Simulation summary

When Ba2SnPbO6 [P4/mmm] is calculated with DFT-r2SCAN, the lattice constant a is 4.215 angstrom, the c is 8.445 angstrom, the D_calc is 7.711 g/cc, the ⟨dNN⟩ is 2.255 angstrom, the shortest Ba–neighbor distance in the first coordination shell is 2.949 angstrom and the longest Ba bond length in the first coordination shell is 3.017 angstrom. When Li5Mn7O12 [C2] is calculated with PBE+U, the lattice constant a is 5.308 angstrom, the unit-cell edge length b is 9.056 angstrom, the c is 9.970 angstrom and the interaxial angle β in the conventional cell is 99.70 deg. We ran DFT-PBE on HfFe5Sn2Ge2 [Cm] (+1% biaxial strain in the (100) plane) and found that its lattice constant a is 9.075 angstrom, its unit-cell edge length b is 5.432 angstrom, its c is 7.241 angstrom, its D_calc is 8.460 g/cc, its ⟨dNN⟩ is 2.566 angstrom and its shortest Ge–neighbor distance in the first coordination shell is 2.534 angstrom. When MgSnZn2O4 [P-42m] (at 4 GPa) is calculated with DFT-PBE, the lattice constant a is 4.808 angstrom, the c is 4.684 angstrom, the D_calc is 5.179 g/cc, the ⟨dNN⟩ is 2.032 angstrom, the shortest O–neighbor distance in the first coordination shell is 1.996 angstrom and the longest O bond length in the first coordination shell is 2.234 angstrom. When AuAlTe2 [P3m1, no. 156] is calculated with DFT-PBEsol, the lattice constant a is 4.428 angstrom, the c is 7.121 angstrom, the D_calc is 6.581 g/cc, the ⟨dNN⟩ is 2.643 angstrom, the shortest Al–neighbor distance in the first coordination shell is 2.582 angstrom and the longest Al bond length in the first coordination shell is 2.769 angstrom. When PbSnP2 [R3m, no. 160] (+4.5% biaxial strain in the (0001) plane) is calculated with PBE+D3(BJ), the lattice constant a is 4.200 angstrom, the c is 25.54 angstrom, the D_calc is 4.952 g/cc, the ⟨dNN⟩ is 2.594 angstrom, the shortest P–neighbor distance in the first coordination shell is 2.494 angstrom and the longest P bond length in the first coordination shell is 2.750 angstrom. We ran DFT-PBE on Sr2PtPd3As4 [Cm, no. 8] (+1.2% biaxial strain in the (001) plane) and found that its lattice constant a is 11.31 angstrom, its unit-cell edge length b is 4.530 angstrom, its c is 8.969 angstrom, its D_calc is 7.828 g/cc, its ⟨dNN⟩ is 2.692 angstrom and its shortest Pt–neighbor distance in the first coordination shell is 2.518 angstrom. When BaTaTe3 [P63/mmc, no. 194] (at 3 GPa) is calculated with DFT-PBEsol, the lattice constant a is 7.495 angstrom, the c is 5.987 angstrom, the D_calc is 7.995 g/cc, the ⟨dNN⟩ is 2.940 angstrom, the shortest Ba–neighbor distance in the first coordination shell is 3.594 angstrom and the longest Ba bond length in the first coordination shell is 3.752 angstrom. When TiNbO4 [I-4m2, no. 119] is calculated with DFT-PBE, the lattice constant a is 3.925 angstrom, the c is 9.791 angstrom, the D_calc is 4.508 g/cc and the ⟨dNN⟩ is 2.006 angstrom. We ran DFT-PBE on TiSnS4 [Imma, no. 74] (-3% biaxial strain in the (001) plane) and found that its lattice constant a is 6.771 angstrom, its unit-cell edge length b is 7.212 angstrom, its c is 10.66 angstrom, its D_calc is 3.763 g/cc, its ⟨dNN⟩ is 2.471 angstrom and its shortest Sn–neighbor distance in the first coordination shell is 2.541 angstrom. When ordered WS0.5Se1.5 [P3m1, no. 156] is calculated with PBE+D3(BJ), the lattice constant a is 3.245 angstrom, the c is 12.61 angstrom, the D_calc is 9.196 g/cc, the ⟨dNN⟩ is 2.493 angstrom, the shortest W–neighbor distance in the first coordination shell is 2.419 angstrom and the longest W bond length in the first coordination shell is 2.535 angstrom. We ran DFT-PBE on FeCoPtNi [Pmmm] (at 1.5 GPa) and found that its lattice constant a is 3.628 angstrom, its unit-cell edge length b is 3.645 angstrom, its c is 3.733 angstrom, its D_calc is 12.39 g/cc, its ⟨dNN⟩ is 2.572 angstrom and its shortest Co–neighbor distance in the first coordination shell is 2.572 angstrom.